DFT results

r2SCAN with semicore states run on amorphous In-Ga oxide (In:Ga = 3:1), In atom (bonded to 6 O at 2.18 to 2.39 Å), defect-free, quenched sample 5 (remark: such values missed their lab check, which had only other elements; a learned potential made the glass) finished: ¹¹⁵In NMR quadrupolar coupling parameter C_Q = 189 MHz
HSE06-D3(BJ)//r2SCAN+rVV10 with a ωB97M-V cluster correction run on Ge(110) with a monolayer of H (one on each outermost Ge atom), etch step (*Ge)(*GeH)2GeBr + H2O(g) → (*Ge)(*GeH)GeBr(OH) + *GeH2 (H2O breaking the Ge-Ge chain bond), 1.36 nm² surface cell (remark: r2SCAN+rVV10 missed its lab check on barriers) finished: activation barrier relative to the adsorbed reactants = 2.78 eV, relative TS energy (separated reactants = 0) = 2.57 eV, reverse activation barrier = 1.30 eV
HSE06 run on c-silicon, substitutional Se adjacent to substitutional Sn, charge +1, spin 1/2, about C3v symmetry, nucleus: Si with 4 Si at 2.35 to 2.36 Å, 3.7 Å from the atom with the most spin, mean of 6 alike (remark: probably depends on the cell's size) finished: spin-up minus spin-down electron count in the atom's Voronoi cell = 0.012 electrons, s contribution to the site's PAW-sphere spin magnetisation = 0.001 electrons, net p-electron spin within the atom's projector augmented-wave sphere = 0.001 electrons, d-orbital spin population in the atom's PAW sphere = 0.001 electrons
r2SCAN run on diffusion of the pair of substitutional Zn and a vacancy on Al sites along the Σ3 (112)[1-10] symmetric tilt grain boundary in L12 Al3Sc (remark: not checked against measurements) finished: segregation energy referenced to the identical defect in bulk Al3Sc (negative values favor segregation) = -0.44 eV
LC-ωPBE-D3(BJ)/SMD//B3LYP-D4 run on the aqueous reaction H2O2 + Ge(OH)3(NHGeF3) → GeF3(OOH) + Ge(OH)3(NH2), undissociated molecules at 1 mol/L in pure water, no explicit solvent (remark: checked against only a few measurements) finished: ΔrG(25 °C) = 36.0 kJ/mol
LAK ΔSCF on r2SCAN geometries run on a-GaZnO (Ga:Zn = 5:1), O atom (neighbours Ga at 1.83 Å (which has 4 O), Ga at 1.88 Å (5 O), Zn at 2.04 Å (5 O), Ga at 2.13 Å (5 O)), sample 6, generated by quenching, no defect introduced (remark: not checked against measurements; a learned potential made the glass) finished: O 1s core-level binding energy shift relative to the O average in the defect-free film = -0.06 eV
r2SCAN+rVV10 run on perovskite BaTiO3 with 2 Na for Ba and 2 Ta for Ti in 8 formula units, one quasi-random cell, stress-free, space group Cm (remark: not checked against measurements) finished: average distance from Na to its bonded neighbors = 2.767 Å, shortest bond distance involving sodium = 2.608 Å, effective coordination number of Na = 10.7, maximum Na displacement from the ideal position = 0.27 Å, average distance from Ba to its bonded neighbors = 2.821 Å, shortest bond distance involving barium = 2.730 Å
PBEsol on r2SCAN+rVV10 geometries run on a free-standing (011) film of 8 cation layers cut from polar orthorhombic (Pca21) Hf0.5Zr0.5O2, polar axis c, Hf and Zr in alternate planes, with 1 H2O taken up on each face and 1 × (H⁺ taken off on the positive face and H⁺ added on the negative face) per 37 Å² cell (remark: not checked against measurements; the bare film is only metastable) finished: H2O uptake energy per cell with respect to the clean slab (negative values favor uptake) = -4.218 eV
rev-vdW-DF2 run on β-Si3N4(0001) with surface densities of 6.0 nm⁻² for OH and 6.0 nm⁻² for NH, band of the rock of CH3 bonded to Si (mixed with the antisymmetric Si-C stretch of CH3 bonded to Si; the 2nd highest in wavenumber of 3 such; 2 modes per cell) at the reacting site after the step O-H* + SiMe3(NMe2) → O-SiMe3* + HNMe2, cell area 1.5 nm² (remark: such values missed their lab check in r2SCAN+rVV10; the product may have lower forms) finished: intensity-weighted mean harmonic frequency = 750 cm⁻¹
PW6B95-D3(BJ)//ωB97X-D3(BJ) run on Ta(NH2)3Cl2···NH3 precursor complex on the gas-phase protolysis pathway to Ta(NH2)4Cl + HCl, singlet state (remark: not checked against measurements) finished: enthalpy change from the free reactants at 298 K = -76.8 kJ/mol
RPBE on rescaled PBEsol geometries run on rhodium metal (Rh) in Fm-3m, adsorbed atomic F on the (111) surface, unreconstructed vicinal (332) surface, close-packed B-type steps (triangular microfacet), terrace width 12.3 Å, one F atom per 8.0 Å of step length (remark: the same calculation in r2SCAN+rVV10 missed its lab check) finished: energetic preference for the best step site over the best terrace site (positive for accumulation at steps) = 0.40 eV, change in step energy per unit length on moving F from the terrace to the step = -49 meV/Å, log10 enrichment factor of the preferred step site over the preferred terrace site from dilute-limit Boltzmann statistics at 25 °C = 6.8, log10 enrichment factor of the preferred step site over the preferred terrace site from dilute-limit Boltzmann statistics at 200 °C = 4.3, log10 enrichment factor of the preferred step site over the preferred terrace site from dilute-limit Boltzmann statistics at 400 °C = 3.0
HSE06-D3(BJ)//r2SCAN+rVV10 run on OH-terminated α-Al2O3(0001) with a bridging-OH coverage of 15.3 per nm², reaction O-Co(C5H5)* + H2O → O-Co(OH)* + CpH (co-reactant's ligand exchange; following O-H* + CoCp2 → O-Co(C5H5)* + CpH; the grafted Co is bonded to one O and two OH of the surface), 1.37 nm² surface cell (remark: not checked against measurements; the reference surface isn't in its lowest form; the reference surface relaxed to a lower form; the surface rearranged as it relaxed) finished: adsorption energy before reaction (negative if bound) = -0.65 eV, E(separated products) − E(separated reactants) = 0.86 eV, reaction energy from separated reactants to adsorbed products, before desorption = 0.42 eV, energy required to desorb the gaseous product = 0.43 eV
r2SCAN+rVV10 run on shorted capacitor of tetragonal (P42/nmc) HfO2 (100) between RuAl(110) electrodes, 8 cation planes thick, clamped to the polar phase's lattice, pseudocubic indices, fourfold axis in the plane along the polar phase's long axis, CsCl-type RuAl strained to fit the film, abrupt single-domain model (remark: the same calculation in HSE06 missed its lab check; the film's middle turned polar) finished: average electron Schottky barrier of the top and bottom interfaces = 1.53 eV, hole injection barrier averaged over the top and bottom electrodes = 3.45 eV
LAK ΔSCF on r2SCAN geometries run on orthorhombic Hf0.5Zr0.5O2 between TiN(111) electrodes, Hf atom (bonded to 5 O at 2.05 to 2.42 Å and 1 Ti at 3.03 Å; 3.8 Å from the defect's centre; 2.7 Å into the orthorhombic Hf0.5Zr0.5O2 from the electrode's outer plane that the polarization points away from) at F on O's site (1.4 Å outside the electrode's outer plane that the polarization points away from) in a stack (remark: atoms' shifts narrowly missed their lab check; one small model of the interface; atoms move off their sites; the stack's own moments are left out; a final state screened by an electron from the metal, up to 1 eV under the poorly screened one; the oxide's binding energies are probably too high) finished: Fermi-referenced Hf 4f binding energy of the solid minus the vacuum-referenced value for HfF4 gas = -9.06 eV
PBEsol run on Mo(110)-(2×1)-O with O in threefold hollows at half-monolayer coverage, band of the skeletal bend at N bonded to two C and two Mo (mixed with the antisymmetric Mo-N stretch of N bonded to two C and two Mo; the lower in wavenumber of 2 such; one mode per cell) at the reacting site after the step SiMe3(NMe2) → SiMe3* + NMe2*, cell area 1.1 nm² (remark: such values missed their lab check in r2SCAN+rVV10; the product may have lower forms) finished: harmonic vibrational wavenumber ν̃ = 448 cm⁻¹
optB86b-vdW on r2SCAN geometries run on palladium silicide (Pd2Si) in P-62m, Os diffusion by exchange with a vacancy, substitutional on the Pd site, paired with V_Pd (remark: not checked against measurements; activation energies built on it missed their lab check) finished: migration energy along [001] = 1.51 eV, Em (3D), upper bound = 1.93 eV, highest saddle-point energy for solute jumps, relative to the most stable solute–vacancy pair = 1.51 eV